Simulation summary

When one impact of a neutral 25 eV F atom on clean Si(100) (p(2×2), buckled dimers) (target at 0 K, bombarded at normal incidence, line of incidence 1.79 Å from Si in the surface plane and 0.84 Å from Si 1.4 Å beneath it, depth zero at the highest host atom, negative on the vacuum side) is calculated with r2SCAN molecular dynamics (remark: one trajectory, not a mean), the ΔE<sub>pot</sub> at 22.6 fs is 5.20 eV, the ΔE<sub>pot</sub> at 24 fs is 3.39 eV, the ΔE<sub>pot</sub> at 62.9 fs is 6.40 eV, the ΔE<sub>pot</sub> at 183.7 fs is 15.48 eV, the ΔE<sub>pot</sub> at 401.8 fs is 9.78 eV and the ΔE<sub>pot</sub> at 560.2 fs is 6.20 eV.

We ran r2SCAN molecular dynamics on one impact of a neutral 50 eV Ar atom on monoclinic HfO<sub>2</sub>(-111) hydroxylated with 2.3 nm⁻² terminal OH and 2.3 nm⁻² bridging OH (incident along the normal, aimed at a point 0.1 Å from the highest Hf atom, on a line that passes 1.78 Å from O 0.7 Å below the top and 0.10 Å from Hf 1.7 Å below the top, slab at 0 K, depths below the host's highest atom, negative above it) (remark: the pseudopotentials make the closest collision's repulsion too high; the total energy wasn't well conserved; one trajectory, not a mean) and found that its ΔE<sub>pot</sub> at 0.8 fs is -0.03 eV, its ΔE<sub>pot</sub> at 5 fs is -0.04 eV, its ΔE<sub>pot</sub> at 9.2 fs is 0.11 eV, its ΔE<sub>pot</sub> at 13.4 fs is 1.20 eV, its ΔE<sub>pot</sub> at 17.6 fs is 8.82 eV and its ΔE<sub>pot</sub> at 23.1 fs is 40.70 eV.